First-principles data

| formula | system | theory | remark | axial ⁹¹Zr hyperfine coupling b (A∥ = a + 2b) [MHz] |
|---|---|---|---|---|
| monoclinic ZrO<sub>2</sub> | yttrium-vacancy pair (Y<sub>Zr</sub>–Vac<sub>O</sub>), charge 0, spin 1/2, on the O site with 3 Zr at a mean 2.09 Å, about C1 symmetry, nucleus: Zr with 6 O at 2.04 to 2.26 Å, with the most spin | r²SCAN on HSE06 geometries | hardly checked against measurements for such a metal; the orbital term is left out, and may be large; the isotropic part lacks core polarization; in a test radical the isotropic part was over 25% off the all-electron value | -14.7 |